Computed values

* CuPdSrSb2 [P4/nmm]: r2SCAN meta-GGA electrons per atom (filled shells, Sb 5p) 3.9, band centre from the Fermi level (filled shells, Sb 5p) -3.26 eV
* Ir2NiSe5 [Cmcm]: r2SCAN+rVV10 energy of formation -0.28 eV/atom